DFT results

We ran r2SCAN on a Ga atom (with a share of the trapped electrons; neighbours O at 1.85, 1.96 and 1.98 Å; nearest metal In at 2.73 Å; 2.54 Å from the defect) at interstitial H (charge -1; as a hydroxyl; nearest metals Ga at 2.4 Å, Ga at 2.5 Å, Ga at 2.5 Å, In at 2.9 Å and Ga at 3.2 Å) in amorphous InGaO_x (In/Ga = 1/2) (remark: not checked against measurements; a learned potential made the glass; metals trap two of the electrons, and in HSE06 such forms are almost never as stable as charge +1; without the cell's charged background, about 0.2 eV higher per unit of positive charge; with the core hole its sign may differ) and found that its initial-state contribution to the Ga 1s binding energy shift from the average over Ga atoms in the defect-free film is -0.16 eV and its change in the atom's initial-state Ga 1s binding energy on introducing the defect is -0.23 eV.
When an interstitial S atom (S_i) in zirconium disilicide (ZrSi2) (Cmcm) (other low-lying configuration, S substitutes for a kicked-out Si, 3 Si and 4 Zr nearest neighbours, Si sublattice distorted, 0.42 Å off nearest ideal Si site) is calculated with RPBE on rescaled r²SCAN geometries (remark: not checked against measurements), the relative energy above the r2SCAN lowest-energy site, where S has 3 Si and 4 Zr nearest neighbors and host Si atoms are relaxed off their lattice sites, no ZPE is 0.10 eV.
When Si–H bond cleavage in SiH2(OH)-H by OH⁻ in aqueous solution (associative attack at 1 molar etchant, with 3 more water molecules included explicitly) is calculated with ωB97M-V/SMD//B3LYP-D4 (remark: this method missed its lab check), the gas-phase electronic contribution to the activation free energy at 25 °C is 79.9 kJ/mol, the ΔΔG‡_solv (continuum model, 25 °C) is -22.2 kJ/mol, the ZPE part of the Gibbs barrier (25 °C) is -6.9 kJ/mol, the thermal enthalpy component of the free energy barrier at 25 °C is -3.9 kJ/mol and the −TΔS‡ at 25 °C is 9.3 kJ/mol.
When the splitting of the Ge-Ge bond by aqueous F⁻ in the Ge(OH)F2-GeH3 cluster representing germanium (associative attack at 1 molar etchant, with 3 more water molecules included explicitly) is calculated with ωB97M-V/C-PCM//B3LYP-D4 (remark: this method missed its lab check; B3LYP-D4 and ωB97M-V disagree, so the saddle may be misplaced; ωB97M-V's barriers for Ge and SiGe are far above those from measured etch rates), the ΔG‡(25 °C, largest rise from reactants or any earlier minimum) is 135.0 kJ/mol and the log10 of the per-bond transition state theory rate in s⁻¹ at 25 °C in 1 M etchant is -10.9.